Calculated properties

MgTl2MnF6 in Fm-3m, S substituting for F, 1 in 18
functional: PBEsol
remark: doubtful
net spin magnetic moment per cell: 14 Bohr magnetons

triclinic Mg2CuTeO6 in #1, neutral vacancy on the O sublattice (site 6 of 6), periodic cell with 30 atoms
functional: PBEsol
net spin magnetic moment per cell: 2.999 Bohr magnetons
maximum site-projected spin moment: 0.608 Bohr magnetons

hexagonal tantalum iron sulfide Ta3FeS6 in #182, Co dopant on a Fe site, 1/4 substitution
functional: HSE06
remark: doubtful
net spin magnetic moment per cell: 5.543 Bohr magnetons

α-lead(II) oxide in #129, Ir dopant on a Pb site, 1/16 substitution
functional: rVV10
net spin magnetic moment per cell: 1.014 Bohr magnetons

trigonal barium titanium indium oxide Ba3Ti2InO9 in #164, neutral Ba self-interstitial, periodic cell with 30 atoms
functional: PBEsol
net spin magnetic moment per cell: 0.000 Bohr magnetons
maximum site-projected spin moment: 0.000 Bohr magnetons

rhombohedral sodium thallium bismuth iodide Na2TlBiI6 in #146, neutral interstitial H, periodic cell with 30 atoms
functional: r²SCAN+D3(BJ)
net spin magnetic moment per cell: 1 Bohr magnetons
maximum site-projected spin moment: 0.441 Bohr magnetons

wurtzite ZnS in P63mc, V substituting for Zn, 1 in 24
functional: SOGGA
net spin magnetic moment per cell: 3.005 Bohr magnetons
maximum site-projected spin moment: 2.402 Bohr magnetons

stannite Cu2CdSiTe4 in #121, Ga dopant on a Cd site, 1/4 substitution
functional: HSE06
remark: doubtful
net spin magnetic moment per cell: 0.500 Bohr magnetons
maximum site-projected spin moment: 0.078 Bohr magnetons

tetragonal yttrium scandium aluminum nitride Y2ScAlN4 in #82, O dopant on a N site, 6.25% O doping
functional: r2SCAN
remark: doubtful: the moment doesn't fit the electron count, so bands are partly filled on this k-mesh
net spin magnetic moment per cell: 0.771 Bohr magnetons
maximum site-projected spin moment: 0.033 Bohr magnetons

cubic potassium rhenium hydride K3ReH6 in #225, Sr dopant on a K site (6-fold site), 1/12 substitution
functional: LAK
net spin magnetic moment per cell: 7 Bohr magnetons
maximum site-projected spin moment: 2.093 Bohr magnetons

monoclinic iron zirconium bromide FeZrBr6 in #12, Te dopant on a Br site (site 2 of 2), 1/24 substitution
functional: LDA
net spin magnetic moment per cell: 0.994 Bohr magnetons

H2MnOCl2 in Pnma, P substituting for O, 25% P
functional: PBEsol+SOC
remark: doubtful: the moment doesn't fit the electron count, so bands are partly filled on this k-mesh
net spin magnetic moment per cell: 20.2 Bohr magnetons
maximum site-projected spin moment: 4.454 Bohr magnetons
magnitude of the largest atomic orbital magnetic moment: 0.001 Bohr magnetons

BeSe in P4/nmm, neutral H interstitial, 64-atom cell
functional: TASK
net spin magnetic moment per cell: 1 Bohr magnetons
maximum site-projected spin moment: 0.348 Bohr magnetons

4H-SnS2 in P63mc, B substituting for Sn, 1 in 8
functional: r²SCAN+rVV10
net spin magnetic moment per cell: 1 Bohr magnetons
maximum site-projected spin moment: 0.272 Bohr magnetons

wurtzite BeO in P63mc, Si substituting for O, 1 in 24
functional: LAK
net spin magnetic moment per cell: 2 Bohr magnetons
maximum site-projected spin moment: 0.555 Bohr magnetons

BaAgF5 in P-1, O substituting for F (site 2 of 5), 1 in 20
functional: r²SCAN+D3(BJ)-ATM
net spin magnetic moment per cell: 1 Bohr magnetons
maximum site-projected spin moment: 0.869 Bohr magnetons

orthorhombic Bi4Se3O4 in #38, Sn dopant on a Bi site (site 1 of 3), 8.33% Sn doping
functional: PBEsol
remark: doubtful
net spin magnetic moment per cell: 0.300 Bohr magnetons
maximum site-projected spin moment: 0.031 Bohr magnetons

orthorhombic silver bismuth oxide Ag2BiO3 in #34, Zn dopant on an Ag site (3-fold site), 1/8 substitution
functional: SOGGA
remark: doubtful: the moment doesn't fit the electron count, so bands are partly filled on this k-mesh
net spin magnetic moment per cell: 0.623 Bohr magnetons
maximum site-projected spin moment: 0.084 Bohr magnetons

beta-Al2TiO5 in Cmcm, Pd substituting for Al, 25% Pd
functional: r2SCAN
net spin magnetic moment per cell: 1 Bohr magnetons
maximum site-projected spin moment: 0.569 Bohr magnetons

wurtzite gallium phosphide, Nb dopant on a Ga site, 1/18 substitution
functional: PBEsol
net spin magnetic moment per cell: 1.998 Bohr magnetons
maximum site-projected spin moment: 1.097 Bohr magnetons

monoclinic scandium indium aluminum nitride Sc3InAl3N7 in #8, Pb dopant on a Sc site (site 3 of 3), 1/9 substitution
functional: HISS
net spin magnetic moment per cell: 1 Bohr magnetons
maximum site-projected spin moment: 0.215 Bohr magnetons

rhombohedral magnesium lead fluoride MgPbF6 in #148, Bi dopant on a Pb site, 1/4 substitution
functional: r2SCAN
net spin magnetic moment per cell: 1 Bohr magnetons
maximum site-projected spin moment: 0.195 Bohr magnetons

ilmenite nickel titanate in #148, Te dopant on a Ti site, 1/8 substitution
functional: PBEsol+U
remark: not the ground state
net spin magnetic moment per cell: 16 Bohr magnetons
maximum site-projected spin moment: 1.752 Bohr magnetons

monoclinic Hf4S2Se5Te in #6, neutral vacancy on the Se sublattice (site 2 of 5), periodic cell with 48 atoms
functional: PBEsol
remark: doubtful
net spin magnetic moment per cell: 0.000 Bohr magnetons